Calculated properties

BaCu2O4 (Fmmm)
functional: DFT-r2SCAN
theoretical energy gap: 1.01 eV

CsB3O5 (Cc), start: r²SCAN
functional: GW (G0W0 from r²SCAN)
theoretical energy gap: 8.49 eV
measured: CsB3O5 (P212121): optical gap 7.42 eV (absorption edge)

RbBiAl2O6 (C2/m)
functional: r²SCAN+rVV10
theoretical energy gap: 2.89 eV

BaCa(CO3)2 (R3m)
functional: DFT-HSE06
theoretical energy gap: 5.89 eV